formula; symmetry; case; theory; remark; result
PdNi₂Sn₄; R3̄m; neutral Sn self-interstitial, 28-atom simulation cell, with respect to the elemental phases; PET-OMAD-S (machine-learned potential); -; formation energy E_f 1.14 eV
alpha-dititanium trioxide; -; Cr incorporated on the Ti sublattice, x_Cr = 12.5%; r²SCAN+rVV10; doubtful: the cells may be in different spin or electronic states, so their differences needn't come from the stated change; density of states N(E) averaged over approximately EF ± 0.4 eV 0.431 states/eV per atom
(100) MoRu₄Al₃ surface; I4/mmm; 6.4 Å thick film; HSE; -; density of states N(E) averaged over approximately EF ± 0.2 eV 0.458 states/eV per atom
Ca₃LaZn₈; P3; neutral Ca-site vacancy (next to 1 Ca, 3 La and 12 Zn), simulation box of 36 atoms; r²SCAN+SOC; -; density of states N(E) averaged over approximately EF ± 0.4 eV 0.466 states/eV per atom
TaWNb₂Co₆Al₆; I4mm; -; WC; doubtful: it includes the strain energy of another functional's geometry; ΔEf -0.19 eV per atom
SrCa₃Zn₈; P3m1; -; HSE12; -; density of states N(E) averaged over approximately EF ± 0.4 eV 0.350 states/eV per atom
TaAs; P63/mmc; (10-10) surface, 17.3 Å film; r²SCAN; -; density of states N(E) averaged over approximately EF ± 0.2 eV 0.543 states/eV per atom
Zr₆Ti₁₂O; R3̄m; -; MACE-MPA-0 (machine-learned potential); -; "polycrystalline shear modulus in the Voigt-Reuss-Hill approximation 29.52 GPa; Young's modulus E in the Hill approximation 81.49 GPa; C11 154.3 GPa; C12 111.3 GPa; C13 79.83 GPa; C33 169.0 GPa"
Y₂PdAg; Fm3̄m; Pb incorporated on the Ag sublattice, x_Pb = 25%; HSE; -; density of states N(E) averaged over approximately EF ± 0.4 eV 0.551 states/eV per atom
Cr₂TeO₆; -; (001) surface slab, thickness of about 9 Å, with substitution of the outermost O by Se; PBEsol+DMFT; -; "highest long-lived on-site d-electron moment in the paramagnetic (PM) phase 3.263 μ_B; largest instantaneous d-shell magnetic moment 3.455 μ_B"
Ge₅Te₆; C2/m; -; r²SCAN+rVV10+SOC; -; density of states N(E) averaged over approximately EF ± 0.4 eV 0.471 states/eV per atom
Pt2PdIn4; R-3m; -; r²SCAN; -; ΔEf -0.53 eV per atom
Y₅SiSe₄; I4/m; -; GGA-PBEsol; -; lowest optical-branch frequency at the BZ center (negative for an imaginary mode) 81.23 cm-1
YRu4Sn6; I-42m; Bi substituting for Sn (site 1 of 2), 1 in 18; MS-B86bl; doubtful: it includes the strain energy of another functional's geometry; ΔE_sub 0.38 eV
(010) Ni₂GeSi surface; Pmc2₁; 5.6 Å thick film; MACE-MPA-0 (machine-learned potential); -; surface energy γ 1.85 J/m^2
Pt₄SSe₅Te₂; Pm; neutral Pt-site vacancy (next to 1 S, 3 Se and 2 Te), 24-atom simulation cell, with respect to the elemental phases; r²SCAN+rVV10; doubtful: it includes the strain energy of another functional's geometry; formation energy E_f 2.83 eV